Calculated properties

[a calculation of masses (PBEsol's bands fitted to HSE06's, without spin-orbit coupling)] Cd2GeSe4 [I-42m]: complexity factor of the electrons in HSE06 = 1.0, density-of-states mass of the electrons in HSE06 = 0.20 mₑ, electron mass in HSE06, in the lightest direction = 0.18 mₑ, electron mass in HSE06, in the heaviest direction = 0.29 mₑ, least vertical distance from the electrons' band to the next, near its edge, in HSE06 = 1.28 eV, assured complexity factor of the electrons in HSE06 = 1.0
[a calculation of masses (PBEsol's bands fitted to HSE06's, without spin-orbit coupling)] CaGe2As2S2 [P-3m1]: complexity factor of the electrons in HSE06 = 1.5, density-of-states mass of the electrons in HSE06 = 0.14 mₑ, electron mass in HSE06, in the lightest direction = 0.07 mₑ, electron mass in HSE06, in the heaviest direction = 0.63 mₑ, least vertical distance from the electrons' band to the next, near its edge, in HSE06 = 0.79 eV, assured complexity factor of the electrons in HSE06 = 1.5